First-principles data

When a parallel bilayer of SnS2 on H-MoTe2 in AbA AbC stacking (stacking notation starts at the bottom, capitals mark anions, common in-plane lattice imposed on the layers) is calculated with optB86b-vdW (remark: not checked against measurements; rough, as the gap is nearly or fully closed; sensitive to the choice of valence shells), the stacking energy referenced to AbA BcA is 93.48 meV per unit cell and the distance from the top atomic plane of the lower layer to the bottom atomic plane of the upper layer is 3.841 Å.

We ran r2SCAN+rVV10 on a parallel bilayer of ZrS2 on H-MoTe2 with its upper layer shifted 1/6 of the cell's long diagonal from AbA AbC stacking (sites lettered from the bottom, anions in capitals, strained to a common lattice, AbA BcA is at 1/3) (remark: not checked against measurements; rough, as the gap is nearly or fully closed) and found that its stacking energy referenced to AbA BcA is 51.53 meV per unit cell, its distance from the top atomic plane of the lower layer to the bottom atomic plane of the upper layer is 3.569 Å and its ΔV (top vacuum − bottom vacuum) is -305.9 mV.

We ran r2SCAN+rVV10 on a parallel bilayer of HfS2 on H-MoTe2 with its upper layer shifted 1/6 of the cell's long diagonal from AbA AbC stacking (sites lettered from the bottom, anions in capitals, strained to a common lattice, AbA BcA is at 1/3) (remark: not checked against measurements; rough, as the gap is nearly or fully closed) and found that its stacking energy referenced to AbA BcA is 49.24 meV per unit cell, its distance from the top atomic plane of the lower layer to the bottom atomic plane of the upper layer is 3.611 Å and its ΔV (top vacuum − bottom vacuum) is -193.1 mV.

We ran rev-vdW-DF2 on a parallel bilayer of PtS2 on H-MoTe2 midway between AbA BcA and AbA CaB stacking (stacking notation starts at the bottom, capitals mark anions, common in-plane lattice imposed on the layers) (remark: not checked against measurements; sensitive to the choice of valence shells) and found that its stacking energy referenced to AbA BcA is 37.75 meV per unit cell and its distance from the top atomic plane of the lower layer to the bottom atomic plane of the upper layer is 3.233 Å.

When a parallel bilayer of CdI2-type ZnCl2 on H-MoTe2 in AbA AbC stacking (stacking notation starts at the bottom, capitals mark anions, common in-plane lattice imposed on the layers) is calculated with LDA (remark: not checked against measurements), the stacking energy referenced to AbA BcA is 46.46 meV per unit cell, the distance from the top atomic plane of the lower layer to the bottom atomic plane of the upper layer is 3.873 Å and the ΔV (top vacuum − bottom vacuum) is 70.8 mV.